DFT results

[r2SCAN meta-GGA] ZnAgPdZr in F-43m, No. 216: 4d-projected local density of states at the Fermi level per eV per zirconium atom = 1.70, 4d-projected local density of states at the Fermi level per eV per palladium atom = 0.29, 4d-projected local density of states at the Fermi level per eV per silver atom = 0.13, 3d-projected local density of states at the Fermi level per eV per zinc atom = 0.009
[r2SCAN+rVV10] MgSb in Pnma: 5s-projected local density of states at the Fermi level per eV per antimony atom = 0.025, 5p-projected local density of states at the Fermi level per eV per antimony atom = 0.34
[r2SCAN meta-GGA] Ca3Ir8B6 in Fmmm: 3d-projected local density of states at the Fermi level per eV per calcium atom = 0.098, 5d-projected local density of states at the Fermi level per eV per iridium atom = 0.22, 2p-projected local density of states at the Fermi level per eV per boron atom = 0.11
[r2SCAN meta-GGA] Sn4Ga3CuSr2 in P-4m2, No. 115: 4d-projected local density of states at the Fermi level per eV per strontium atom = 0.17, 3d-projected local density of states at the Fermi level per eV per copper atom = 0.073, 4s-projected local density of states at the Fermi level per eV per gallium atom = 0.069, 4p-projected local density of states at the Fermi level per eV per gallium atom = 0.16, 5s-projected local density of states at the Fermi level per eV per tin atom = 0.053, 5p-projected local density of states at the Fermi level per eV per tin atom = 0.28
[r2SCAN meta-GGA] In2Ti4BN in P-3m1, No. 164: 3d-projected local density of states at the Fermi level per eV per titanium atom = 0.91, 5s-projected local density of states at the Fermi level per eV per indium atom = 0.029, 5p-projected local density of states at the Fermi level per eV per indium atom = 0.14, 2p-projected local density of states at the Fermi level per eV per boron atom = 0.073, 2p-projected local density of states at the Fermi level per eV per nitrogen atom = 0.015
[r2SCAN meta-GGA] Au6RhMn2 in C2/m, No. 12: 3d-projected local density of states at the Fermi level per eV per manganese atom = 0.18, 4d-projected local density of states at the Fermi level per eV per rhodium atom = 0.57, 5d-projected local density of states at the Fermi level per eV per gold atom = 0.065
[r2SCAN+U] FeAg3Br2F6 in C2, No. 5: 4d-projected local density of states at the Fermi level per eV per silver atom = 0.63, 3d-projected local density of states at the Fermi level per eV per iron atom = 0.092, 4p-projected local density of states at the Fermi level per eV per bromine atom = 0.64, 2p-projected local density of states at the Fermi level per eV per fluorine atom = 0.16
[r2SCAN+rVV10] La8P3OSe4 in R-3m, No. 166: 5d-projected local density of states at the Fermi level per eV per lanthanum atom = 0.57, 4f-projected local density of states at the Fermi level per eV per lanthanum atom = 0.10, 3p-projected local density of states at the Fermi level per eV per phosphorus atom = 0.059, 2p-projected local density of states at the Fermi level per eV per oxygen atom = 0.033, 4p-projected local density of states at the Fermi level per eV per selenium atom = 0.060
[r2SCAN meta-GGA] ZnRh2Sc in P4/mmm, No. 123: 3d-projected local density of states at the Fermi level per eV per scandium atom = 0.22, 4d-projected local density of states at the Fermi level per eV per rhodium atom = 0.39, 3d-projected local density of states at the Fermi level per eV per zinc atom = 0.011
[r2SCAN meta-GGA] Ti3Y2Si4 in P2_1/c, No. 14: 4d-projected local density of states at the Fermi level per eV per yttrium atom = 0.65, 3d-projected local density of states at the Fermi level per eV per titanium atom = 1.25, 3p-projected local density of states at the Fermi level per eV per silicon atom = 0.11
[r2SCAN meta-GGA] Fe4WZr in F-43m, No. 216: 4d-projected local density of states at the Fermi level per eV per zirconium atom = 0.77, 5d-projected local density of states at the Fermi level per eV per tungsten atom = 2.06, 3d-projected local density of states at the Fermi level per eV per iron atom = 0.58
[r2SCAN meta-GGA] PdCoLa2 in Amm2, No. 38: 5d-projected local density of states at the Fermi level per eV per lanthanum atom = 0.55, 4f-projected local density of states at the Fermi level per eV per lanthanum atom = 0.045, 4d-projected local density of states at the Fermi level per eV per palladium atom = 0.074, 3d-projected local density of states at the Fermi level per eV per cobalt atom = 0.25
[r2SCAN meta-GGA] InZn2IrBa in P4/mmm, No. 123: 5d-projected local density of states at the Fermi level per eV per barium atom = 1.07, 5d-projected local density of states at the Fermi level per eV per iridium atom = 0.42, 3d-projected local density of states at the Fermi level per eV per zinc atom = 0.007, 5s-projected local density of states at the Fermi level per eV per indium atom = 0.009, 5p-projected local density of states at the Fermi level per eV per indium atom = 0.36
[r2SCAN meta-GGA] PdNi3TiHf2As4 in Pm, No. 6: 5d-projected local density of states at the Fermi level per eV per hafnium atom = 0.20, 3d-projected local density of states at the Fermi level per eV per titanium atom = 0.48, 3d-projected local density of states at the Fermi level per eV per nickel atom = 0.17, 4d-projected local density of states at the Fermi level per eV per palladium atom = 0.071, 4s-projected local density of states at the Fermi level per eV per arsenic atom = 0.006, 4p-projected local density of states at the Fermi level per eV per arsenic atom = 0.064
[r2SCAN meta-GGA] Sc2NiCu in P4/mmm: 3d-projected local density of states at the Fermi level per eV per scandium atom = 0.72, 3d-projected local density of states at the Fermi level per eV per nickel atom = 0.47, 3d-projected local density of states at the Fermi level per eV per copper atom = 0.13
[r2SCAN meta-GGA] CuMnPtS4 in Imma: 3d-projected local density of states at the Fermi level per eV per copper atom = 0.042, 3d-projected local density of states at the Fermi level per eV per manganese atom = 0.16, 5d-projected local density of states at the Fermi level per eV per platinum atom = 0.040, 3p-projected local density of states at the Fermi level per eV per sulfur atom = 0.073
[r2SCAN meta-GGA] Ni2Se3 in P-31c, No. 163: 3d-projected local density of states at the Fermi level per eV per nickel atom = 0.41, 4p-projected local density of states at the Fermi level per eV per selenium atom = 0.41
[r2SCAN meta-GGA] Au6AgCu5 in Immm, No. 71: 3d-projected local density of states at the Fermi level per eV per copper atom = 0.10, 4d-projected local density of states at the Fermi level per eV per silver atom = 0.046, 5d-projected local density of states at the Fermi level per eV per gold atom = 0.094
[r2SCAN meta-GGA] Ti4MgS8 in R-3m, No. 166: 3d-projected local density of states at the Fermi level per eV per titanium atom = 1.06, 3p-projected local density of states at the Fermi level per eV per sulfur atom = 0.086
[r2SCAN meta-GGA] In2Ag5O6 in P-31m, No. 162: 4d-projected local density of states at the Fermi level per eV per silver atom = 0.50, 5s-projected local density of states at the Fermi level per eV per indium atom = 0.001, 5p-projected local density of states at the Fermi level per eV per indium atom = 0.015, 2p-projected local density of states at the Fermi level per eV per oxygen atom = 0.46
[r2SCAN meta-GGA] CoFeSb6 in C2/m, No. 12: 3d-projected local density of states at the Fermi level per eV per iron atom = 0.19, 3d-projected local density of states at the Fermi level per eV per cobalt atom = 0.035, 5s-projected local density of states at the Fermi level per eV per antimony atom = 0.002, 5p-projected local density of states at the Fermi level per eV per antimony atom = 0.026
[r2SCAN meta-GGA] Sc5Sb2 in Cmcm, No. 63: 3d-projected local density of states at the Fermi level per eV per scandium atom = 1.11, 5s-projected local density of states at the Fermi level per eV per antimony atom = 0.005, 5p-projected local density of states at the Fermi level per eV per antimony atom = 0.062
[r2SCAN meta-GGA] Ti3Ni7P4 in C2/m: 3d-projected local density of states at the Fermi level per eV per titanium atom = 0.84, 3d-projected local density of states at the Fermi level per eV per nickel atom = 0.50, 3p-projected local density of states at the Fermi level per eV per phosphorus atom = 0.16
[r2SCAN meta-GGA] Ag3AuZn3 in Cmmm: 4d-projected local density of states at the Fermi level per eV per silver atom = 0.035, 5d-projected local density of states at the Fermi level per eV per gold atom = 0.054, 3d-projected local density of states at the Fermi level per eV per zinc atom = 0.005
[r2SCAN meta-GGA] Y6Mg5Al in Cmmm: 4d-projected local density of states at the Fermi level per eV per yttrium atom = 1.50, 3p-projected local density of states at the Fermi level per eV per aluminum atom = 0.33
[r2SCAN+rVV10] La6P2NS3 in C2/m, No. 12: 5d-projected local density of states at the Fermi level per eV per lanthanum atom = 0.55, 4f-projected local density of states at the Fermi level per eV per lanthanum atom = 0.086, 3p-projected local density of states at the Fermi level per eV per phosphorus atom = 0.074, 2p-projected local density of states at the Fermi level per eV per nitrogen atom = 0.042, 3p-projected local density of states at the Fermi level per eV per sulfur atom = 0.058
[r2SCAN+rVV10] HfAg2Na2Te4 in C2/m, No. 12: 4d-projected local density of states at the Fermi level per eV per silver atom = 0.008, 5d-projected local density of states at the Fermi level per eV per hafnium atom = 0.13, 5s-projected local density of states at the Fermi level per eV per tellurium atom = 0.00, 5p-projected local density of states at the Fermi level per eV per tellurium atom = 0.032
[r2SCAN+rVV10] SnTiS2 in P3m1, No. 156: 3d-projected local density of states at the Fermi level per eV per titanium atom = 1.43, 5s-projected local density of states at the Fermi level per eV per tin atom = 0.076, 5p-projected local density of states at the Fermi level per eV per tin atom = 0.48, 3p-projected local density of states at the Fermi level per eV per sulfur atom = 0.12
[r2SCAN+rVV10] GaSnSe3 in Cmc21: 4s-projected local density of states at the Fermi level per eV per gallium atom = 0.005, 4p-projected local density of states at the Fermi level per eV per gallium atom = 0.034, 5s-projected local density of states at the Fermi level per eV per tin atom = 0.35, 5p-projected local density of states at the Fermi level per eV per tin atom = 0.062, 4p-projected local density of states at the Fermi level per eV per selenium atom = 0.25
[r2SCAN meta-GGA] Zr4In2CP in P-3m1: 4d-projected local density of states at the Fermi level per eV per zirconium atom = 0.69, 5s-projected local density of states at the Fermi level per eV per indium atom = 0.025, 5p-projected local density of states at the Fermi level per eV per indium atom = 0.21, 2p-projected local density of states at the Fermi level per eV per carbon atom = 0.044, 3p-projected local density of states at the Fermi level per eV per phosphorus atom = 0.037
[r2SCAN meta-GGA] Ga8Ir3Tm3 in Immm, No. 71: 5d-projected local density of states at the Fermi level per eV per thulium atom = 0.51, 5d-projected local density of states at the Fermi level per eV per iridium atom = 0.48, 4s-projected local density of states at the Fermi level per eV per gallium atom = 0.030, 4p-projected local density of states at the Fermi level per eV per gallium atom = 0.29
[r2SCAN+rVV10] La3Au2As4 in C2/m: 5d-projected local density of states at the Fermi level per eV per lanthanum atom = 0.22, 4f-projected local density of states at the Fermi level per eV per lanthanum atom = 0.062, 5d-projected local density of states at the Fermi level per eV per gold atom = 0.13, 4s-projected local density of states at the Fermi level per eV per arsenic atom = 0.011, 4p-projected local density of states at the Fermi level per eV per arsenic atom = 0.32